- single Ag interstitial in amorphous SiO2 containing one OH group for every six Si atoms, charge q = +2, E_F − E_VBM = E_g/2, mean of the per-cell minimum-energy sites: DD-PBE0 on r²SCAN geometries (remark: not checked against measurements; the glass is a bond-switching model; an electronic state is unsure; this method may prefer other sites) solution energy referenced to the isolated Ag atom 2.14 eV
- α-cristobalite SiO2(101) with 4.9 single silanols per nm², C atom (in C12H21O5Ti; bonded to 3 C and Ti; C-C 1.38 to 1.52 Å, C-Ti 2.65 Å; one of 2 alike) of the adsorbed product of the step O-Ti(C5Me5)(OMe)2* + O3 → O-Ti(OMe)2(C5Me5O3)* (earlier: Ti(C5Me5)(OMe)3 binds at O-H and loses OMe as MeOH), coverage 0.61 per nm²: PBEsol ΔSCF on r²SCAN+rVV10 geometries (remark: its lab check passed, but had no case like this; the product may have lower forms) BE(C 1s) relative to E_vac of the surface prior to adsorption (single-line experimental calibration) 289.98 eV
- cubic Sc2O3, complex of Mg on the Sc site and N on the O site, lowest-energy configuration for each charge state: hybrid DFT (HSE06) (remark: the supercell may bias an open shell's anisotropy; not checked against measurements) change in charged-state formation energy at E_F = VBM, q = +2, hydrostatic ΔV/V = -1.5% 90 meV, change in charged-state formation energy at E_F = VBM, q = +2, hydrostatic ΔV/V = +1.5% -97 meV, ΔE_f at -2% biaxial strain in the (001) plane, lowest-energy defect orientation, q = +2, E_F = E_VBM 109 meV, ΔE_f at +2% biaxial strain in the (001) plane, lowest-energy defect orientation, q = +2, E_F = E_VBM -55 meV, formation energy at -1% strain under [110] uniaxial stress relative to the unstrained crystal, charge state +2, energetically most favourable orientation, Fermi level at the valence band maximum -13 meV, formation energy at +1% strain under [110] uniaxial stress relative to the unstrained crystal, charge state +2, energetically most favourable orientation, Fermi level at the valence band maximum -18 meV
- hydroxylated anatase TiO2(001) at a terminal OH coverage of 4.7 nm⁻², Ti atom (in C8H19O3Ti; bonded to 3 O, and to 2 O of the surface) of the adsorbed product of the step O-Ti(OtBu)3* + H2O → O-Ti(OH)(OtBu)2* + tBuOH (earlier: Ti(OtBu)4 binds at O-H and loses OtBu as tBuOH), adsorption density 0.78 nm⁻²: HSE06 ΔSCF on r²SCAN+rVV10 geometries (remark: its lab check passed, but had no case like this; the real surface's full reconstruction is left out; the product may have lower forms; less sure for a transition metal in a compound) Ti 2p3/2 core-level shift with respect to the substrate line -0.72 eV
- adsorbate-free GaP(110), etch step *Ga + *PH2 + HCl(g) → *Ga-Cl + PH3(g) (HCl turning PH2 into PH3; once the site has reacted with 2 HCl), surface unit cell of 1.25 nm²: r²SCAN+rVV10 zero-point vibrational energy correction to the adsorption energy before reaction 0.05 eV, reaction ZPE change, ΔZPE_rxn (separated products minus separated reactants) -0.01 eV
- reaction Hf(MeCp)2(NH)* → Hf(MeCp)2* + NH* on Hf/N-terminated HfN(100): optB88-vdW//rev-vdW-DF2 (remark: the same calculation in rev-vdW-DF2 missed its lab check; an adsorbate's ring lies on the surface, and has nearly left its metal; the barrier may be far too high, as the path may not begin at the reactant's lowest pose) transition-state energy relative to the adsorbed reactant 2.20 eV
- (2×1) Si0.5Ge0.5(100) with one hydrogen atom chemisorbed on each atom of the surface dimers, etch step (*GeH)(*Si)2SiH + F2(g) → (*Si)2SiHF + *GeHF (F2 breaking the Si-Ge dimer bond), silicon atom with starting bonds of 1.49 Å to hydrogen, 2.35 and 2.36 Å to silicon and 2.46 Å to germanium, losing the 2.46 Å bond, 1.22 nm² simulation cell: rev-vdW-DF2//r²SCAN+rVV10 (remark: not checked against measurements; one random arrangement of the alloy) E_rxn (product minus isolated reactants) -6.76 eV
- bare AlN(10-10), surface N atom (bonded to 2 Al, and to Mo of the adsorbate; 0.2 Å above the adsorbate-free surface's top heavy atom) beside reacted MoF6 (split into F4Mo (on Al and N) and 2 × F (on Al)), coverage 1.08 per nm²: r²SCAN+rVV10 (remark: other products may be lower) shortest N–Al bond length 1.99 Å, max. N-Al bond distance 2.13 Å, surface–adsorbate N–Mo bond length 1.75 Å